## ferroelectric LiNbO₃ (space group R3c, No. 161), In on the Nb site (In_Nb)
r2SCAN meta-GGA results
remark: this charge state isn't settled
r_min(In–O), charge state q = +1: 2.05 angstrom
distance of the In atom from the lattice site, charge +1: 0.19 angstrom